{"formula": "β-Si₃N₄(0001) with a mixed termination of 6.0 NH and 6.0 Cl per nm²", "case": "etch step (*N)2(*NH)SiCl + H2O(g) → (*N)2SiCl(OH)···*NH2 (H2O adding across the Si-N back bond (to *NH)), in-plane cell area of 1.50 nm²", "xc": "r²SCAN+rVV10", "change Δp in the outward component of the cell's electric dipole moment from the starting surface to the activated complex [e Å]": 0.01}
{"formula": "Si(100)-(2×1), with one H on each dimer atom", "case": "reaction Si-H* + Zr(NEtMe)4 → Si-Zr(NEtMe)3* + HNEtMe (ligand exchange on a hydrogen-ended surface), 1.18 nm² cell", "xc": "r²SCAN+rVV10", "post-step minus pre-step surface dipole moment per cell (outward positive, any released gas excluded) [e Å]": 0.61}